According to DFT (r2SCAN), tetragonal HfRh4In2Si (P4/mmm, no. 123) ((001) in-plane biaxial strain of +2%) (remark: doubtful) has a total energy per atom referenced to zero strain of 6.767 meV/atom.
At the Stillinger-Weber (force field) level, monoclinic Cd6S2Se3Te (Pm, no. 6) (ε_[001] = +1.6%, uniaxial) shows a total energy per atom referenced to zero strain of 1.974 meV/atom and a uniaxial stress σ (positive in tension) of 1.404 GPa.
According to SevenNet-l3i5 (machine-learned potential), tetragonal VAu (P4/mmm, no. 123) (ε_[001] = +1.5%, uniaxial) has a total energy per atom referenced to zero strain of 0.783 meV/atom and a uniaxial stress σ (positive in tension) of 1.110 GPa.
At the rSCAN level, tetragonal ordered BaSn0.5Ge0.5O3 (P4/mmm, no. 123) ((001) in-plane biaxial strain of +2.4%) shows a total energy per atom referenced to zero strain of 13.69 meV/atom and a mean in-plane stress (negative in compression) of 6.958 GPa.
At the MACE-MPA-0 (machine-learned potential) level, L10 NiFe (P4/mmm) (+2.25% shear strain between [001] and [110]) shows a total energy per atom referenced to zero strain of 2.069 meV/atom and a shear stress of 2.588 GPa.
According to MACE-MPA-0 (machine-learned potential), monoclinic ordered W0.5Mo0.5PSb (Cm, no. 8) (+2.4% biaxial strain in (001), no Poisson relaxation) has a total energy per atom referenced to zero strain of 18.42 meV/atom and a mean in-plane stress (negative in compression) of 6.515 GPa.
At the PET-OMat-S (machine-learned potential) level, hexagonal ScNiGa (P-62m, no. 189) (ε_[1-100] = -1.5%, uniaxial) shows a total energy per atom referenced to zero strain of 1.228 meV/atom and a uniaxial stress σ (positive in tension) of -1.635 GPa.
According to PET-MAD-S 1.6 (machine-learned potential), tetragonal CaCuZn2Se4 (I-42m, no. 121) (uniaxially strained by +2.4% along [110], zero transverse strain) has a total energy per atom referenced to zero strain of 2.951 meV/atom and a uniaxial stress σ (positive in tension) of 1.576 GPa.
According to MEAM (force field), L12 PdCu3 (Pm-3m, no. 221) (uniaxially strained by -3% along [111], zero transverse strain) has a total energy per atom referenced to zero strain of 9.672 meV/atom and a uniaxial stress σ (positive in tension) of -8.893 GPa.
According to DFT (PBEsol), tetragonal MnPd (P4/mmm, no. 123) ((001) in-plane biaxial strain of +2%) (remark: not the ground state; doubtful) has a total energy per atom referenced to zero strain of 1.680 meV/atom and a mean in-plane stress (negative in compression) of 0.167 GPa.
At the PET-OMat-S (machine-learned potential) level, rhombohedral TlCu2InCl6 (R-3, no. 148) (ε_[11-20] = -1.5%, uniaxial) shows a total energy per atom referenced to zero strain of 0.192 meV/atom and a uniaxial stress σ (positive in tension) of -0.225 GPa.
According to MACE-MPA-0 (machine-learned potential), tetragonal UPd2Si2 (I4/mmm, no. 139) ((001) in-plane biaxial strain of +2.4%) has a total energy per atom referenced to zero strain of 7.919 meV/atom and a mean in-plane stress (negative in compression) of 2.960 GPa.
At the r2SCAN+D3(BJ) level, C6H3I2NSe3 (P-1) (+3% uniaxial strain along [010]) shows a total energy per atom referenced to zero strain of 0.432 meV/atom and a uniaxial stress σ (positive in tension) of 0.262 GPa.
At the PET-OMat-S (machine-learned potential) level, orthorhombic ordered ZrIn0.5Al0.25Ga0.25 (Cmmm, no. 65) ((001) in-plane biaxial strain of +1%) shows a total energy per atom referenced to zero strain of 1.976 meV/atom and a mean in-plane stress (negative in compression) of 1.512 GPa.
According to PET-OMAD-S (machine-learned potential), 36H-carborundum (ε_[0001] = +3%, uniaxial) has a total energy per atom referenced to zero strain of 14.21 meV/atom and a uniaxial stress σ (positive in tension) of 14.39 GPa.
At the PET-MAD-S 1.6 (machine-learned potential) level, tetragonal Sr5Ag (P4/mmm, no. 123) ((100) in-plane biaxial strain of -1%) shows a total energy per atom referenced to zero strain of 0.945 meV/atom and a mean in-plane stress (negative in compression) of -0.348 GPa.
At the MACE-MPA-0 (machine-learned potential) level, YAlGeO5 (Pbam) (+3.38% shear strain between [100] and [001]) shows a total energy per atom referenced to zero strain of 3.968 meV/atom and a shear stress of 3.417 GPa.
According to DFT (PBEsol), monoclinic ordered Cs2Zn0.5Cd0.5SbH (Pm, no. 6) (ε_[001] = -1%, uniaxial) has a total energy per atom referenced to zero strain of 0.161 meV/atom and a uniaxial stress σ (positive in tension) of -0.118 GPa.
At the PET-OMAD-S (machine-learned potential) level, Sc2Au2Zn3 (C2/m) (+2.4% biaxial strain in the (100) plane, other dimensions held) shows a total energy per atom referenced to zero strain of 13.60 meV/atom and a mean in-plane stress (negative in compression) of 4.981 GPa.
At the PET-OMat-S (machine-learned potential) level, vanadium(IV) oxide(R) (strained +1.12% in shear between [110] and [001]) (remark: doubtful: it relaxed to a cell whose proportions differ from the given one's by over 8%) shows a total energy per atom referenced to zero strain of 0.431 meV/atom and a shear stress of 1.248 GPa.
According to DFT (r2SCAN), Sr6AsP2At3 (C2/m) (+2% uniaxial strain along [100], other dimensions held) has a total energy per atom referenced to zero strain of 2.536 meV/atom and a uniaxial stress σ (positive in tension) of 1.173 GPa.
At the PET-OMat-S (machine-learned potential) level, In6S7 (P21/m) (-1.5% biaxial strain in the (010) plane) shows a total energy per atom referenced to zero strain of 2.391 meV/atom and a mean in-plane stress (negative in compression) of -1.060 GPa.
At the DFT (r2SCAN) level, cubic BZO (Pm-3m, no. 221) ((110) in-plane biaxial strain of -1%) shows a total energy per atom referenced to zero strain of 3.093 meV/atom and a mean in-plane stress (negative in compression) of -3.392 GPa.
At the SevenNet-0 (machine-learned potential) level, trigonal TaNbSi3C5 (P3m1, no. 156) (ε_[1-100] = -1%, uniaxial) shows a total energy per atom referenced to zero strain of 0.794 meV/atom and a uniaxial stress σ (positive in tension) of -2.123 GPa.
According to rev-vdW-DF2, hexagonal ordered GaTe0.25Se0.75 (P6_3mc, no. 186) (uniaxially strained by +1.5% along [1-100], zero transverse strain) has a total energy per atom referenced to zero strain of 1.163 meV/atom and a uniaxial stress σ (positive in tension) of 1.167 GPa.
According to DFT (r2SCAN), monoclinic SnTaO3 (C2, no. 5) ((100) in-plane biaxial strain of +0.8%) has a total energy per atom referenced to zero strain of 0.598 meV/atom and a mean in-plane stress (negative in compression) of 0.633 GPa.
At the MACE-MPA-0+D3(BJ) (machine-learned potential) level, Mg2SnSiN4 (I-4) (-1.5% biaxial strain in the (001) plane) shows a total energy per atom referenced to zero strain of 2.720 meV/atom and a mean in-plane stress (negative in compression) of -2.385 GPa.
According to DFT (PBEsol), rhombohedral CdZn3SnO6 (R3m, no. 160) (strained +6.75% in shear between [1-100] and [0001]) has a total energy per atom referenced to zero strain of 5.705 meV/atom and a shear stress of 2.171 GPa.
According to rVV10, monoclinic In4PbGe3Te4 (Pm, no. 6) ((001) in-plane biaxial strain of +0.75%) has a total energy per atom referenced to zero strain of 0.829 meV/atom and a mean in-plane stress (negative in compression) of 0.502 GPa.
According to DFT (PBEsol), orthorhombic RuPdNi2B2 (Fmm2, no. 42) ((010) in-plane biaxial strain of -0.8%) has a total energy per atom referenced to zero strain of 1.740 meV/atom and a mean in-plane stress (negative in compression) of -3.580 GPa.
According to DFT (r2SCAN), tetragonal BaGe2As2 (P4_2mc, no. 105) (strained +3% in shear between [001] and [100]) has a total energy per atom referenced to zero strain of 2.394 meV/atom and a shear stress of 0.943 GPa.
According to PET-OMAD-S (machine-learned potential), zinc orthosilicate-V (+3% biaxial strain in (001), no Poisson relaxation) has a total energy per atom referenced to zero strain of 21.47 meV/atom and a mean in-plane stress (negative in compression) of 10.58 GPa.